DFT results

Formula, Symmetry, Functional, Remark, Energy of mixing from CuGe2P3 and AgGe2P3 in the Imm2 structure [meV/atom]
monoclinic AgCuGe4P6, #8, AM05, doubtful: it includes the strain energy of another functional's geometry, 6.423